First-principles data

CsPd2AlGe (P4/nmm) / r²SCAN+rVV10 / formation energy -0.5 eV/atom
AlZr3Ti5WO20 (P-1) / DD-r²SCANH with spin-orbit coupling / excess of the least direct gap over the band gap by DD-r2SCANH 0.10 eV
Ni6GeB2 (Immm) / DFT (r2SCAN) / formation energy -0.2 eV/atom
ScV2O4 (P3121) / DFT (r2SCAN) / mean surface energy of the equilibrium shape 1.22 J/m² / flatness of the equilibrium shape 1 / elongation of the equilibrium shape 1.01 / formation energy of a 5 nm particle -2.809 eV per atom